DFT results

orthorhombic Y₂Ni₂Al (Immm, #71) was studied in DFT-r2SCAN, where its reflectance at 450 nm equals 54 %, its reflectance at 550 nm equals 55 %, its reflectance at 633 nm equals 55 % and its reflectance at 650 nm equals 56 %. Within r2SCAN+rVV10, AsPO4 (P21/m) is found to have a P–O nearest-neighbor distance of 1.51 Å and an As–O nearest-neighbor distance of 1.80 Å. tetragonal K₂NaNbO₄ (I4̄, #82) was studied in DFT-r2SCAN, where its effective mass of electrons equals 0.69 m0. Within DFT-r2SCAN, tetragonal PuPd₆Hg (P4/mmm, #123) is found to have a plasma frequency of 3.71 eV, a r.m.s. Fermi speed of 5.19 ×10⁵ m/s, a figure of merit ρ0λ of 19.8 ×10⁻¹⁶ Ω m², a smallest intraband plasma frequency of 2.93 eV, a plasma frequency along the direction where it is highest of 4.05 eV and a resistivity–mean free path product along the best axis of 16.8 ×10⁻¹⁶ Ω m².